Formula; Symmetry; Theory; Wavelength of the dip in R(λ) [nm]; Reflectivity at the dip wavelength [%]
ErCuAs2; P4/nmm; DFT (r2SCAN); 470; 37
Ba3MgZn; Cmcm; DFT (r2SCAN); 610; 49
Hf2Ni3PdAl2; P-4m2; DFT (r2SCAN); 630; 36
ordered NiGa0.5Al0.5; Fm-3m; DFT (r2SCAN); 560; 31
Y3Sc2S7; Cm; DFT (r2SCAN); 680; 14
Ta2Cu; I4/mcm; DFT (r2SCAN); 420; 50
Tl2AgCuSe4; I-4; r²SCAN+rVV10; 420; 22
Ni3ZnSi2; P6/mmm; DFT (r2SCAN); 710; 62
BaCaRh2In4; Amm2; DFT (r2SCAN); 460; 46
La2NiPdGe2; P-6m2; DFT (r2SCAN); 480; 35
Ni5S8; F-43m; DFT (r2SCAN); 510; 44
Y3RuGa3Si2; P-62m; DFT (r2SCAN); 540; 45
BaZn3; Pmmn; DFT (r2SCAN); 470; 45
Rb2LaThS4; P2/m; r²SCAN+rVV10; 520; 10
Hf3NiAl2N; Fd-3m; DFT (r2SCAN); 400; 36
Y6ZnTe5; C2/m; r²SCAN+rVV10; 440; 23
LaY3Se4; P63/mmc; r²SCAN+rVV10; 400; 8
Au3Zn4; R-3m; DFT (r2SCAN); 440; 55
HoB6 (holmium hexaboride); Pm-3m; DFT (r2SCAN); 610; 4
ScPtCuAu; I-4m2; DFT (r2SCAN); 720; 52
VMo2Rh9; P4/mmm; DFT (r2SCAN); 690; 69
Li2PdPb2; Fddd; DFT (r2SCAN); 520; 42
Ti4Sn2C; I4/mmm; DFT (r2SCAN); 560; 44
Mn8N; I4/mmm; DFT (r2SCAN); 480; 37
PtAu2Ga6; Immm; DFT (r2SCAN); 520; 50
YMgNi4Sn2; R-3m; DFT (r2SCAN); 410; 37
Hf3Rh4Al; P4/mmm; DFT (r2SCAN); 520; 34
NiAuGa; C2/m; DFT (r2SCAN); 440; 48
Mg3Ag3AuZn2; P-62m; DFT (r2SCAN); 510; 70
YNiAs2; P4/nmm; DFT (r2SCAN); 440; 43
Sr2AuIn6; P-3m1; DFT (r2SCAN); 440; 56
ErAgSn; P-62m; DFT (r2SCAN); 620; 48